| Crystal | Symmetry | System | Theory | Result |
|---|---|---|---|---|
| MgNi2F6 | P-31m | absolute temperature 300 K | r2SCAN+U | lattice thermal conductivity within one 100 nm grain (a) 8.6 W/(m K); lattice thermal conductivity within one 100 nm grain (b) 8.6 W/(m K); lattice thermal conductivity within one 100 nm grain (c) 7.0 W/(m K) |
| TbAgPb | P6_3mc | negative charge carriers (e⁻) | HSE06 | highest power factor over relaxation time (300 K) 1.6 ×10¹⁰ W/(m K² s); highest power factor over relaxation time (600 K) 6.3 ×10¹⁰ W/(m K² s); highest power factor over relaxation time (900 K) 12 ×10¹⁰ W/(m K² s) |